{"formula": "trigonal Be3FeMo2Ta6", "sg": "No. 164", "xc": "r²SCAN", "mass density [g/cc]": 12.51, "signed distance to the hull of all other phases (positive above) [meV atom⁻¹]": 239, "E_coh [eV atom⁻¹]": 6.22, "density of states at the Fermi level [per eV per atom]": 0.17}
{"formula": "cubic AlNb6Ta", "sg": "No. 200", "xc": "r²SCAN", "mass density [g/cc]": 8.88, "signed distance to the hull of all other phases (positive above) [meV atom⁻¹]": -2, "E_coh [eV atom⁻¹]": 6.38, "density of states at the Fermi level [per eV per atom]": 0.86}
{"formula": "HgZnSeS", "sg": "I212121", "xc": "r²SCAN", "mass density [g/cc]": 6.48, "signed distance to the hull of all other phases (positive above) [meV atom⁻¹]": 60, "E_coh [eV atom⁻¹]": 2.42}
{"formula": "trigonal Al2La3O9Sc", "sg": "No. 165", "xc": "r²SCAN", "mass density [g/cc]": 6.25, "signed distance to the hull of all other phases (positive above) [meV atom⁻¹]": 24, "E_coh [eV atom⁻¹]": 6.90}
{"formula": "orthorhombic B6LiSi7", "sg": "No. 64", "xc": "r²SCAN", "mass density [g/cc]": 2.31, "signed distance to the hull of all other phases (positive above) [meV atom⁻¹]": 58, "E_coh [eV atom⁻¹]": 5.17}
{"formula": "Y5Os2Si", "sg": "I4/mcm", "xc": "r²SCAN", "mass density [g/cc]": 7.18, "signed distance to the hull of all other phases (positive above) [meV atom⁻¹]": 57, "E_coh [eV atom⁻¹]": 5.57, "density of states at the Fermi level [per eV per atom]": 0.68}
{"formula": "rhombohedral Al4C6Hf3", "sg": "No. 166", "xc": "r²SCAN", "mass density [g/cc]": 7.68, "signed distance to the hull of all other phases (positive above) [meV atom⁻¹]": 20, "E_coh [eV atom⁻¹]": 6.70, "density of states at the Fermi level [per eV per atom]": 0.14}
{"formula": "tetragonal AlInS2", "sg": "No. 140", "xc": "r²SCAN", "mass density [g/cc]": 3.67, "E_coh [eV atom⁻¹]": 3.91}